Simulation summary

Cu2CrV6Ti6 (Fmmm, No. 69) | r2SCAN | E_form 0.01 eV/atom
IrFeTi2 (P4/mmm, No. 123) | PET-OMat-S (machine-learned potential) | E_form -0.64 eV/atom